maricite NaNiPO4; HSE; calculated smallest valence-to-conduction band separation at the same k-point: 5.04 eV